Calculated properties

With PBEsol on rescaled r2SCAN geometries, we obtain for bromine trapped by the cobalt vacancy in cobalt monosilicide (space group #198) (remark: not checked against measurements; the small cell strains the interstitial, raising its energy) a base-10 logarithm of the number of vacancies per host atom needed to bind half of the bromine atoms at 100 °C of -58.6, a base-10 logarithm of the number of vacancies per host atom needed to bind half of the bromine atoms at 400 °C of -32.6 and a base-10 logarithm of the number of vacancies per host atom needed to bind half of the bromine atoms at 800 °C of -20.6. Calculations on bromine trapped by the aluminum vacancy in AlOs (space group #221) with PBEsol on rescaled r2SCAN geometries (remark: not checked against measurements; the small cell strains the interstitial, raising its energy; the lone vacancy reconstructs, with one Os atom moved from its own site to a site of Al) yield a base-10 logarithm of the number of vacancies per host atom needed to bind half of the bromine atoms at 100 °C of -84.0, a base-10 logarithm of the number of vacancies per host atom needed to bind half of the bromine atoms at 400 °C of -46.5 and a base-10 logarithm of the number of vacancies per host atom needed to bind half of the bromine atoms at 800 °C of -29.2.